SrCaAuAl (110) surface (space group Amm2), film 7.8 angstroms in thickness by HSE06 (remark: doubtful: it includes the strain energy of another functional's geometry) -> γ_surf 0.61 J/m2
Ti8Ta2C5 (space group P-1) by PBEsol -> near-Fermi-level density of states (DOS, window half-width ≈ 0.4 eV) 0.634 states/eV per atom
Nb2Sn (001) surface (space group I4/mmm), film 9.1 angstroms in thickness by PBEsol -> near-Fermi-level density of states (DOS, window half-width ≈ 0.2 eV) 0.993 states/eV per atom
TiBi2, slab cut parallel to the (101) plane, ≈9 Å thick, Bi → As substitution at the outermost Bi sites by PBEsol -> work function Φ 4.16 eV
Hf2TaPt9 (space group P4/mmm), Hf-site Ti, on 1 of 4 sublattice sites by r2SCAN -> a-axis lattice constant 3.980 Å, lattice parameter c 11.96 Å, average nearest-neighbor distance at the 12-coordinate dopant site 2.814 Å, volume change per atom -0.935 %
Pd3CuZn (space group Cmcm), (010) surface, 8.3 Å film by r2SCAN+SOC -> γ_surf 1.67 J/m2
Sr2Ag2ZrS5 (space group C2/m) by TASK -> electron effective mass m* 0.58 m₀
LaAuO (space group R-3m) by LDA -> m_h* (harmonic average over directions) 1.135 m₀
ZrAl3 (space group C2/m), Sc substituting for Zr, 1 in 8 by r2SCAN -> near-Fermi-level density of states (DOS, window half-width ≈ 0.4 eV) 0.244 states/eV per atom
RhGa3 (100) surface (space group P4_2/mnm), film 9.7 angstroms in thickness by PBEsol -> γ_surf 1.53 J/m2
TaPt2S2Se4 (space group Cm), neutral Pt vacancy defect (next to 1 S and 5 Se), 27-atom host supercell, chemical potentials taken from the elemental phases by rVV10 -> formation enthalpy 1.45 eV
fluorite-type PtSn2 (space group Fm-3m), Fe substituting for Pt, 1 in 8 by LDA (remark: doubtful) -> near-Fermi-level density of states (DOS, window half-width ≈ 0.4 eV) 0.388 states/eV per atom
Cu2CdGeSe3Te (space group Cm) by r2SCAN -> a-axis lattice constant 8.332 Å, unit cell dimension b 8.300 Å, lattice parameter c 6.975 Å
AgHg2InS4 (space group Cm), (010) surface, 8.2 Å film by MS-PBEl -> ionization energy 5.58 eV
Ag2HgSiSe4 (space group I-42m), (100) surface, 5.8 Å film by r2SCAN -> γ_surf 0.38 J/m2
TiNb2Mo4Al (space group R-3m), neutral Al on the Nb site, simulation box of 32 atoms by LDA -> near-Fermi-level density of states (DOS, window half-width ≈ 0.4 eV) 0.957 states/eV per atom